Computed values

r²SCAN gives monoclinic CoZr$_{2}$Ge$_{2}$ (space group C2/m) an atomic volume of 17 Å3/atom.
HSE06 gives trigonal CdMgTeS (space group P3m1) an atomic volume of 29 Å3/atom.
r²SCAN gives orthorhombic SnFeAg$_{2}$Se$_{4}$ (space group Pmn2$_{1}$) an atomic volume of 26 Å3/atom.
r²SCAN predicts that tetragonal MgCa$_{2}$Sr (space group P4mm) has an atomic volume of 40 Å3/atom.